Compound	Space group	Case	Method	Result
wurtzite CdS	P6$_3$mc	phosphorus-on-cadmium substitution	r2SCAN+rVV10	distance from the P atom to its nearest neighbour, S (charge +3) 2.08 Å; displacement of the P atom from the lattice site (charge +3) 0.01 Å
2H-MoS$_2$	-	phosphorus interstitial defect	r2SCAN+rVV10	distance from the P atom to its nearest neighbour, S (charge -1) 1.89 Å